{"formula": "AuGa", "sg": "Pnma", "xc": "DFT (r2SCAN)", "field gradient Vzz (Ga) [×10²¹ V/m²]": -3.80, "field gradient's asymmetry (Ga)": 0.05, "quadrupole coupling size (Ga) [MHz]": 15.7, "highest NQR line (Ga) [MHz]": 7.86}
{"formula": "Ag2(BF4)F2", "sg": "Pmc21", "xc": "DFT (r2SCAN)", "field gradient Vzz (B) [×10²¹ V/m²]": -0.35, "field gradient's asymmetry (B)": 0.65, "quadrupole coupling size (B) [MHz]": 0.344, "highest NQR line (B) [MHz]": 0.184}
{"formula": "La₂₁Fe₈C₁₂Bi₇", "sg": "Fm3̄m", "xc": "DFT (r2SCAN)", "field gradient Vzz (Fe) [×10²¹ V/m²]": 5.10, "field gradient's asymmetry (Fe)": 0.30, "field gradient Vzz (C) [×10²¹ V/m²]": -1.25, "field gradient's asymmetry (C)": 0.20}
{"formula": "Sr3Ta4O12", "sg": "Im-3", "xc": "DFT (r2SCAN)", "field gradient Vzz (Sr) [×10²¹ V/m²]": -1.93, "field gradient's asymmetry (Sr)": 0.06, "quadrupole coupling size (Sr) [MHz]": 14.2, "highest NQR line (Sr) [MHz]": 2.37, "field gradient Vzz (Ta) [×10²¹ V/m²]": 10.1, "field gradient's asymmetry (Ta)": 0.00}
{"formula": "LaFeNiP₂", "sg": "I4̄m2", "xc": "DFT (r2SCAN)", "field gradient Vzz (La) [×10²¹ V/m²]": -1.47, "field gradient's asymmetry (La)": 0.12, "quadrupole coupling size (La) [MHz]": 7.30, "highest NQR line (La) [MHz]": 1.56, "field gradient Vzz (Fe) [×10²¹ V/m²]": 2.88, "field gradient's asymmetry (Fe)": 0.01}
{"formula": "Sc₂Fe₁₇C₂", "sg": "C2/m", "xc": "DFT (r2SCAN)", "field gradient Vzz (Sc) [×10²¹ V/m²]": 2.85, "field gradient's asymmetry (Sc)": 0.71, "quadrupole coupling size (Sc) [MHz]": 15.2, "highest NQR line (Sc) [MHz]": 3.08, "field gradient Vzz (C) [×10²¹ V/m²]": 0.75, "field gradient's asymmetry (C)": 0.68}
{"formula": "SrGaTeO₆", "sg": "P3̄1c", "xc": "DFT (r2SCAN)", "field gradient Vzz (Sr) [×10²¹ V/m²]": -4.54, "field gradient's asymmetry (Sr)": 0.00, "quadrupole coupling size (Sr) [MHz]": 33.5, "highest NQR line (Sr) [MHz]": 5.59, "field gradient Vzz (Ga) [×10²¹ V/m²]": 1.62, "field gradient's asymmetry (Ga)": 0.00}
{"formula": "Mg₂HfIn", "sg": "P4/mmm", "xc": "DFT (r2SCAN)", "field gradient Vzz (Mg) [×10²¹ V/m²]": 1.52, "field gradient's asymmetry (Mg)": 0.51, "quadrupole coupling size (Mg) [MHz]": 7.31, "highest NQR line (Mg) [MHz]": 2.10, "field gradient Vzz (Hf) [×10²¹ V/m²]": 3.00, "field gradient's asymmetry (Hf)": 0.00}
{"formula": "Na₄LiIO₆", "sg": "C2/m", "xc": "DFT (r2SCAN)", "field gradient Vzz (Li) [×10²¹ V/m²]": 0.37, "field gradient's asymmetry (Li)": 0.31, "quadrupole coupling size (Li) [MHz]": 0.358, "highest NQR line (Li) [MHz]": 0.182, "field gradient Vzz (I) [×10²¹ V/m²]": -6.12, "field gradient's asymmetry (I)": 0.01}
{"formula": "CoNi₃Cu₂", "sg": "P3̄m1", "xc": "DFT (r2SCAN)", "field gradient Vzz (Co) [×10²¹ V/m²]": 0.26, "field gradient's asymmetry (Co)": 0.00, "quadrupole coupling size (Co) [MHz]": 2.66, "highest NQR line (Co) [MHz]": 0.571, "field gradient Vzz (Ni) [×10²¹ V/m²]": -1.72, "field gradient's asymmetry (Ni)": 0.56}
{"formula": "CaV5O7", "sg": "P21/c", "xc": "r2SCAN+U", "field gradient Vzz (Ca) [×10²¹ V/m²]": 3.21, "field gradient's asymmetry (Ca)": 0.19, "quadrupole coupling size (Ca) [MHz]": 3.17, "highest NQR line (Ca) [MHz]": 0.676}
{"formula": "TaNiVS₄", "sg": "Imma", "xc": "DFT (r2SCAN)", "field gradient Vzz (Ni) [×10²¹ V/m²]": -4.34, "field gradient's asymmetry (Ni)": 0.51, "quadrupole coupling size (Ni) [MHz]": 17.0, "highest NQR line (Ni) [MHz]": 8.86, "field gradient Vzz (Ta) [×10²¹ V/m²]": 9.86, "field gradient's asymmetry (Ta)": 0.01}